Computed values

HSE06+D3(BJ) gives Ge_Se in tetradymite-type Sb2SeTe2 in R-3m (1 in 7) (remark: doubtful: it includes the strain energy of another functional's geometry) a substitution energy of 1.80 eV. PET-OMat-S (machine-learned potential) predicts that Ge substituting for In in HfAuIn in P-6m2 (1 in 12) has a substitution energy of -0.25 eV. HSE06 gives substitutional vanadium on the Zn site in beta-ZnMoO4 (1 in 4) (remark: doubtful: it includes the strain energy of another functional's geometry) a substitution energy of -2.20 eV. HSE06 gives Bi substituting for Sb (site 2 of 3) in In2Al2PSb3 in P1 (1 in 12) (remark: doubtful: it includes the strain energy of another functional's geometry) a substitution energy of 0.52 eV. HSE06 predicts that Pb substituting for Ga in In2Ga2PAs3 in P-4m2 (1 in 8) (remark: doubtful: it includes the strain energy of another functional's geometry) has a substitution energy of 1.83 eV. r2SCAN+rVV10 gives Y substituting for Hf in HfCrSi in Pnma (1 in 8) a substitution energy of 1.11 eV. PET-OMat-S (machine-learned potential) predicts that In_Ge (site 2 of 2) in HfGe3O8 in C2/m (1 in 9) has a substitution energy of 1.85 eV. PET-MAD-S 1.6 (machine-learned potential) predicts that Sn substituting for Si (site 1 of 2) in Nb3WSi2C6 in P3m1 (1 in 6) has a substitution energy of 1.43 eV. HSE06 predicts that Ni substituting for Ti in Ti3Al in P63/mmc (1 in 18) (remark: doubtful: it includes the strain energy of another functional's geometry) has a substitution energy of 0.57 eV. optB88-vdW gives Cd substituting for Nb in NbAu2 in P6/mmm (1 in 9) (remark: doubtful: it includes the strain energy of another functional's geometry) a substitution energy of 0.97 eV. HSE06 gives Pd_Cu (12-fold site) in Cu-Al compound Cu7Al6 in R-3m (1 in 28) (remark: doubtful: it includes the strain energy of another functional's geometry) a substitution energy of -1.38 eV. r²SCAN predicts that Te substituting for S (site 1 of 5) in Cs2Ba3Cu2Sb2S10 in P-1 (1 in 20) has a substitution energy of 0.85 eV.